Simulation summary

Crystal  Space group  Functional  Remark  Bulk over shear modulus  Longitudinal sound speed [km/s]  Transverse sound speed [km/s]  Mean sound speed [km/s]  Debye temperature [K]  Minimum lattice thermal conductivity [W/(m K)]
hexagonal LuIr₃B₂  P6/mmm, No. 191  r²SCAN  metallic, and in good metals electrons carry most of the heat  2.00  5.27  2.89  3.22  406  1.1